PBEsol+D3(BJ) gives wurtzite zinc monoxide a calculated band gap of 0.6 eV. Experimentally, it has a band gap of 3.4 eV (298 K).
PBE gives In$_{6}$SbAs$_{5}$ (space group #156) (-3% uniaxial strain along [0001]) an energy relative to the unstrained cell of 7.011 meV/atom and a uniaxial stress, positive in tension of -2.393 GPa.
GW (G₀W₀@PBE) gives GaAlSb2 (space group R3m) a calculated smallest direct gap of 0.943 eV.
r2SCAN gives Sc$_{3}$InN$_{4}$ (space group #139) a lowest optical phonon at the zone centre (negative if imaginary) of 175.9 cm⁻¹.